{"compound": "gas-phase reaction HfCp2Cl2 + Si(OH)(CH3)(OSiH3)2 → Hf(OSi(CH3)(OSiH3)2)Cp2Cl + HCl", "system": "second reactant: a molecular model of a silanol beside a methyl; surface modeled: a low-k organosilicate", "method": "ωB97M-V//ωB97X-D3(BJ)", "remark": "not checked against measurements; the saddle lies below the separated products", "H(TS) − H(separated reactants) at 298 K on the singlet (S = 0) surface [kJ/mol]": -15.4}
{"compound": "gas-phase reaction BiH2Ph → BiH + C6H6", "method": "PBE0-D3(BJ)", "remark": "not checked against measurements; the products need a change of spin", "Δ‡H at 298 K (one step) [kJ/mol]": 110.9, "single-step entropy of activation, ΔS‡, at 298 K and 1 bar [J/(mol K)]": -9}
{"compound": "gas-phase reaction Sn(tBu)Cl3 → SnHCl3 + Me2C=CH2", "method": "ωB97M(2)//PBE0-D3(BJ)", "remark": "not checked against measurements", "Δ‡H at 298 K (one step) [kJ/mol]": 322.3}
{"compound": "gas-phase reaction Hdmap → CH3CHCHN(CH3)CH3 + H2O", "system": "Hdmap: 1-dimethylamino-2-propanol", "method": "RPBE//PBE0-D3(BJ)", "remark": "the same calculation in ωB97M-V missed its lab check on main-group barriers", "one-step enthalpy of activation, 298 K [kJ/mol]": 233.8}
{"compound": "gas-phase reaction PH2(vinyl) → PH + C2H4", "method": "ωB97M-V//PBE0-D3(BJ)", "remark": "not checked against measurements; spin-contaminated; the products need a change of spin", "Δ‡H at 298 K (one step) [kJ/mol]": 221.2, "Gibbs free energy of activation at 298 K and 1 bar (one step) [kJ/mol]": 221, "Gibbs free energy of activation at 500 K and 1 bar (one step) [kJ/mol]": 220, "Gibbs free energy of activation at 700 K and 1 bar (one step) [kJ/mol]": 220}
{"compound": "gas-phase reaction Zn(C2H5)I → ZnHI + C2H4", "method": "r²SCAN+rVV10//PBE0-D3(BJ)", "remark": "the same calculation in ωB97M-V missed its lab check on main-group barriers", "one-step enthalpy of activation, 298 K [kJ/mol]": 191.8}
{"compound": "gas-phase reaction NbBr5 + NH3 → NbBr4(NH2) + HBr", "method": "PBE0-D3(BJ)", "remark": "not checked against measurements; the barrier from the reactants' complex may be much higher", "one-step activation enthalpy at 298 K relative to the separated reactants [kJ/mol]": 30.2, "ΔS_act at 298 K, 1 bar (one step, reactants at infinite separation) [J/(mol K)]": -147}
{"compound": "the gas-phase reaction Pt(CH3)3Cp → Pt(CH3)Cp + C2H6", "method": "r²SCAN-D4//PBE0-D3(BJ)", "remark": "the same calculation in ωB97M-V missed its lab check on main-group barriers", "one-step enthalpy of activation, 298 K [kJ/mol]": 194.7}
{"compound": "the gas-phase reaction GeMe3(NEtMe) → GeHMe3 + MeN=CHMe", "method": "r²SCAN-D4//PBE0-D3(BJ)", "remark": "not checked against measurements", "Δ‡H at 298 K (one step) [kJ/mol]": 292.1}
{"compound": "gas-phase reaction SeH(NCO) → Se + HNCO", "method": "PBE0-D3(BJ)", "remark": "not checked against measurements; the products need a change of spin", "Δ‡H at 298 K (one step) [kJ/mol]": 171.9, "single-step entropy of activation, ΔS‡, at 298 K and 1 bar [J/(mol K)]": 0}
{"compound": "gas-phase reaction SiCl(CH3)3 + SiF(OSiH3)3 → SiF(CH3)3 + SiCl(OSiH3)3", "system": "second reactant: a molecular model of a fluoride; surface modeled: silica", "method": "PW6B95-D3(BJ)//ωB97X-D3(BJ)", "remark": "not checked against measurements", "H(TS) − H(separated reactants) at 298 K on the singlet (S = 0) surface [kJ/mol]": 142.5}
{"compound": "the gas-phase reaction CoCp(CO) + SiF(OH)(OSiH3)2 → CoH(OSiF(OSiH3)2)Cp(CO)", "system": "second reactant: a molecular model of a silanol beside a fluoride; surface modeled: silica", "method": "PBE0-D3(BJ)//ωB97X-D3(BJ)", "remark": "not checked against measurements", "enthalpic barrier at 298 K from infinitely separated reactants along the triplet reaction path [kJ/mol]": 107.4}
{"compound": "Ta(CH3)3Cl2 + Si2H6 → Ta(SiH3)(CH3)3Cl + SiH3Cl (silylation, gas phase)", "method": "ωB97M-V//ωB97X-D3(BJ)", "remark": "not checked against measurements", "H(TS) − H(separated reactants) at 298 K on the singlet (S = 0) surface [kJ/mol]": 171.1}
{"compound": "gas-phase reaction Ge(NHtBu)4 → Ge(NH2)(NHtBu)3 + Me2C=CH2", "method": "ωB97M(2)//PBE0-D3(BJ)", "remark": "not checked against measurements", "Δ‡H at 298 K (one step) [kJ/mol]": 268.9}
{"compound": "the gas-phase reaction Zr(NEt2)(OMe)3 → ZrH(OMe)3 + EtN=CHMe", "method": "CCSD(T)//PBE0-D3(BJ)", "remark": "not checked against measurements; the saddle lies below the separated products", "Δ‡H at 298 K (one step) [kJ/mol]": 155.4}
{"compound": "gas-phase reaction AsH2(NHtBu) → AsH + tBuNH2", "method": "ωB97M-V//PBE0-D3(BJ)", "remark": "not checked against measurements; the products need a change of spin", "Δ‡H at 298 K (one step) [kJ/mol]": 186.2, "Gibbs free energy of activation at 298 K and 1 bar (one step) [kJ/mol]": 186, "Gibbs free energy of activation at 500 K and 1 bar (one step) [kJ/mol]": 186, "Gibbs free energy of activation at 700 K and 1 bar (one step) [kJ/mol]": 187}
{"compound": "gas-phase ligand exchange SiH3N(CH3)2 + Al(CH3)3 → SiH3CH3 + Al(N(CH3)2)(CH3)2", "method": "r²SCAN-D4//ωB97X-D3(BJ)", "remark": "not checked against measurements", "H(TS) − H(separated reactants) at 298 K on the singlet (S = 0) surface [kJ/mol]": -2.3}
{"compound": "ligand-exchange pathway from IrCl3 + Si2H6 to IrHCl2 + SiH3SiH2Cl in the gas phase", "method": "PBE0-D3(BJ)//ωB97X-D3(BJ)", "remark": "not checked against measurements; strong spin-orbit coupling is left out", "enthalpic barrier at 298 K from infinitely separated reactants along the triplet reaction path [kJ/mol]": -106.0}
{"compound": "the gas-phase reaction MoEt6 + H2O → MoEt5(OH) + C2H6", "method": "CCSD(T)//PBE0-D3(BJ)", "remark": "not checked against measurements; the barrier from the reactants' complex may be much higher", "one-step activation enthalpy at 298 K relative to the separated reactants [kJ/mol]": 72.6}
{"compound": "ligand-exchange pathway from Ti(CH3)Cl3 + Si2H6 to TiHCl3 + CH3SiH2SiH3 in the gas phase", "method": "CCSD(T)//ωB97X-D3(BJ)", "remark": "not checked against measurements; its basis overbinds saddles with such heavy atoms, so the barrier is probably too low", "H(TS) − H(separated reactants) at 298 K on the singlet (S = 0) surface [kJ/mol]": 111.7}
{"compound": "gas-phase reaction SeH2 + H2O → SeH(OH) + H2", "method": "ωB97M-V//PBE0-D3(BJ)", "remark": "not checked against measurements; the barrier from the reactants' complex may be much higher", "one-step activation enthalpy at 298 K relative to the separated reactants [kJ/mol]": 367.7, "GTS − ΣG(separated reactants) at 298 K and 1 bar, one step [kJ/mol]": 406, "GTS − ΣG(separated reactants) at 500 K and 1 bar, one step [kJ/mol]": 432, "GTS − ΣG(separated reactants) at 700 K and 1 bar, one step [kJ/mol]": 457}
{"compound": "gas-phase reaction TiMe4 + H2O → TiMe3(OH) + CH4", "method": "ωB97M-V//PBE0-D3(BJ) in PySCF", "remark": "not checked against measurements; the barrier from the reactants' complex may be much higher", "one-step activation enthalpy at 298 K relative to the separated reactants [kJ/mol]": 12.2}
{"compound": "gas-phase reaction Ni(dmap)2 + H2O → Ni(OH)(dmap) + Hdmap", "system": "dmap: 1-dimethylamino-2-propoxo", "method": "ωB97M-V//PBE0-D3(BJ)", "remark": "not checked against measurements; the saddle lies below the separated products; a ground state's spin is unsure; spin-contaminated; the products need a change of spin; the barrier from the reactants' complex may be much higher", "one-step activation enthalpy at 298 K relative to the separated reactants [kJ/mol]": 29.5, "GTS − ΣG(separated reactants) at 298 K and 1 bar, one step [kJ/mol]": 74, "GTS − ΣG(separated reactants) at 500 K and 1 bar, one step [kJ/mol]": 105, "GTS − ΣG(separated reactants) at 700 K and 1 bar, one step [kJ/mol]": 135}
{"compound": "ligand-exchange pathway from IrCl(CO)3 + Zn(C2H5)2 to Ir(C2H5)(CO)3 + Zn(C2H5)Cl in the gas phase", "method": "r²SCAN-D4//ωB97X-D3(BJ)", "remark": "not checked against measurements", "H(TS) − H(separated reactants) at 298 K on the singlet (S = 0) surface [kJ/mol]": -26.1}